First-principles data

According to HSE06 on r2SCAN+rVV10 geometries, a freestanding (001)-oriented ZrO2 thin film 6 cation layers thick, cut from the ferroelectric orthorhombic Pca2_1 phase (polar axis [001], adsorbates: F⁻ (positive face) and H⁺ (negative face), 1 each per 27 Å²) (remark: not checked against measurements; rough, as the bare film leaves this phase) has a total-energy change per pair of compensating surface charges, relative to the bare film, with HF consumed (negative if favored) of -1.270 eV. At the one-shot HSE06 on r2SCAN+rVV10 orbitals and geometries level, a freestanding (011)-oriented Hf0.5Zr0.5O2 thin film 8 cation layers thick, cut from the ferroelectric orthorhombic Pca2_1 phase (c as the polar axis, Hf layers alternating with Zr layers, each surface carrying 1 adsorbed H2O per 37 Å²) (remark: the same calculation in r2SCAN+rVV10 missed its lab check; includes the effect of the field from its faces' net charge; it may have no barrier to the lower form; rough, as the bare film leaves this phase; only metastable) shows an E_ads per H2O on the clean slab (negative if exothermic) of -0.895 eV. At the LDA on r2SCAN+rVV10 geometries level, a free-standing (011) film of 8 cation layers cut from polar orthorhombic (Pca21) HfO2 (polar axis c, 1×2 cell, with 1 × (O²⁻ added on the positive face and O²⁻ taken off on the negative face) per 74 Å² cell) (remark: not checked against measurements; rough, as the bare film leaves this phase) shows a (E − E_bare)/N for N charge pairs placed on the film's surfaces of 2.079 eV.